Calculated properties

Li atom dissolved interstitially in amorphous GeS$_{2}$, ε$_{F}$ = E$_{g}$/2, referenced to the VBM / HSE06 on r²SCAN geometries (remark: not checked against measurements; a learned potential made the glass; the cell was lower at charge 0, which isn't counted; the guest binds to a flaw of the glass in some cells) / energetically favoured charge state 1 e
SiCl$_{3}$OCH$_{3}$ on Si-terminated ZrSi$_{2}$(021) (cell axes c < a < b) / rev-vdW-DF2 (remark: this method missed its lab check on binding energies; an adsorbed state has a lower form, perhaps behind a barrier) / adsorption Gibbs free energy ΔG$_{ads}$(T, p) at T = 200 °C and p = 10 Pa, harmonic approximation 0.84 eV / adsorption Gibbs free energy ΔG$_{ads}$(T, p) at T = 300 °C and p = 10 Pa, harmonic approximation 1.09 eV / adsorption Gibbs free energy ΔG$_{ads}$(T, p) at T = 400 °C and p = 10 Pa, harmonic approximation 1.34 eV
diamond cubic Si (Fd-3m), C on Si's site next to Te on Si's site, charge +1, spin 1/2, about C3v symmetry, nucleus: C with 3 Si at 1.92 Å, part of the defect and with the most spin / HSE06 (remark: sensitive to the k-mesh) / Voronoi spin population of the atom 0.602 electrons / spin-up minus spin-down s occupation in the atom's PAW sphere 0.023 electrons / p contribution to the site's PAW-sphere spin magnetisation 0.308 electrons
W_Al substitutional defect at the coincidence interface between RuAl(110) and O-terminated SiO$_{2}$(0001) (α-quartz), one impurity atom per 1.26 nm², near-coincidence match of 10:6 surface cells, in-plane rotation 0°, misfit accommodated by straining SiO$_{2}$ 1.1% and -1% / RPBE (remark: the same calculation in r2SCAN missed its lab check; an idealized interface, with no sites tried inside the SiO2; the partner has distorted; the host has moments that may be an artifact; the interface was relaxed in a higher electronic state; the conductor would break within itself first; the fracture surfaces are metastable; the bare oxygen-rich face may have a lower form) / change in ideal work of separation per segregant atom, Rice-Wang thermodynamic model, segregant on the RuAl fracture surface (negative if embrittling) -0.01 eV
surface reaction Rh(CH$_{2}$CHCH$_{2}$)* + H* = Rh* + CH$_{3}$CHCH$_{2}$* on the (100) facet of Rh / harmonic transition-state theory on rev-vdW-DF2 (remark: this method missed its lab check on barriers; the saddle is only one stage's, and another may be higher; DFT didn't follow the whole path) / log10 k$_{fwd}$ (s⁻¹ per site, unit coverages) at 200 °C 5.4 / log10 k$_{fwd}$ (s⁻¹ per site, unit coverages) at 300 °C 6.7 / log10 k$_{fwd}$ (s⁻¹ per site, unit coverages) at 400 °C 7.7 / common logarithm of the rate constant of the back reaction in s⁻¹ per site, at 300 °C and unit coverages 10.3
SiO$_{2}$ (amorphous, 1.4 free OH/nm²), one impact of a neutral 25 eV Kr atom, incident along the normal, aimed at a point 0.1 Å from the highest Si atom, on a line that passes 1.28 Å from O at the top and 1.96 Å from H 0.1 Å above the top, slab at 0 K / r²SCAN molecular dynamics (remark: one trajectory, not a mean; a learned potential made the glass) / maximum depth d$_{max}$ of Kr below the topmost host atom (negative above it) -0.25 Å / smallest projectile–H internuclear distance during the collision 2.19 Å / smallest projectile–O internuclear distance during the collision 2.07 Å / smallest projectile–Si internuclear distance during the collision 1.77 Å
amorphous In-Ga mixed oxide with a molar In-to-Ga ratio of 1:1, In atom (bonded to 4 O; to 5 O without the defect; 2.55 Å from the defect) at an O vacancy holding one H (charge +1; as H on metal; the missing O was bonded to 3 In and 1 Ga; nearest metals In at 2.0 Å, In at 2.1 Å, Ga at 2.4 Å, In at 2.6 Å and In at 3.8 Å) / HSE06 on r²SCAN geometries (remark: such values missed their lab check, which had only other elements; a learned potential made the glass) / quadrupole coupling constant C_Q of ¹¹⁵In 250 MHz
a-Al$_{2}$O$_{3}$ (7.2 OH/nm²), band of the bend of OH bonded to three Al (the lower in wavenumber of 2 such; one mode per cell) at the reacting site before the step O-H* + HfCl4 → O-HfCl3* + HCl, cell area 1.1 nm² / PBEsol (remark: such values missed their lab check in r2SCAN+rVV10; one small patch, and a learned potential made the glass; other bonds also changed, which the equation doesn't show) / vibrational frequency in the harmonic approximation 1182 1/cm
(2×2) phase of fcc-site O on Ir(111) at 1/4 ML coverage, F atom (bonded to Si, and to Ir of the surface) of intact adsorbed SiMe3F, at a coverage of 0.98/nm² / r²SCAN+rVV10 / length of the F–Si bond 1.65 Å / r(F_ads–Ir_surf) 2.36 Å / vertical position with respect to the top non-H surface atom prior to adsorption 1.1 Å
amorphous form of Ga$_{2}$O$_{3}$, Ga atom (bonded to 4 O; 3.37 Å from the defect) at interstitial H (charge -1; as H on metal; nearest metals Ga at 1.5 Å, Ga at 2.6 Å, Ga at 3.4 Å, Ga at 3.4 Å and Ga at 3.5 Å) / r2SCAN (remark: not checked against measurements; a learned potential made the glass; usually not the lowest form at this charge; without the cell's charged background, about 0.2 eV higher per unit of positive charge; with the core hole its sign may differ) / Ga 1s BE shift (initial state only) vs. mean Ga BE of the defect-free film -0.62 eV / initial-state Ga 1s core-level binding energy shift relative to the same atom in the defect-free structure -0.03 eV
monoclinic O$_{2}$Zr, Fe$_\text{Zr}$ defect, M$_{tot}$ = 5 μ_B at q = -1, M$_{tot}$ = 4 μ_B at q = -2 / HSE06 (remark: the carrier changes its orbital on the way; the host also self-traps holes; such barriers missed their lab check, and real ones can be far lower) / E$_{b}$,p (classical, CC diagram, q = -2 before capture) 1.88 eV / Marcus barrier for hole capture in charge state -2 1.68 eV
polar orthorhombic (Pca21) ZrO$_{2}$ with Al on 3.12% of the cation sites and Cl on 1.56% of the anion sites, stress-free cell, one SQS of composition Zr$_{31}$AlO$_{63}$Cl, uniform +P to -P reversal, polar ↔ spacer layers / PBEsol (remark: the same calculation in r2SCAN+rVV10 missed its lab check; real films switch at far lower fields) / intrinsic E$_{c}$ from the steepest slope of the path (forward) 9.5 MV/cm / intrinsic coercive field for backward switching, from the steepest slope of the energy path 5.2 MV/cm